{"formula": "amorphous indium-zinc oxide (1:3 In:Zn)", "case": "O atom (of those within 4 Å) whose 1s level changes most at interstitial H (charge -1)", "xc": "HSE06 ΔSCF on r²SCAN geometries", "remark": "not checked against measurements; a learned potential made the glass; some sites may ionize in a larger cell; some sites aren't minima in HSE06; some sites include a lasting rearrangement of the glass; most sites probably have a lower form", "scatter (1σ) of the core-level O 1s binding-energy shift (over 28 sites) [eV]": 0.34}